Computed values

cubic quadruple perovskite CaMn7O12, neutral oxygen monovacancy, 40-atom host supercell, chemical potentials taken from the elemental phases
functional: PBEsol
remark: not the ground state
defect formation energy: 4.03 eV

BaMg6Ag4 (P-6m2), neutral Ag-on-Mg antisite (12-fold site), 33-atom cell, from the pure elements
functional: PET-OMat-S (machine-learned potential)
defect formation energy: 0.10 eV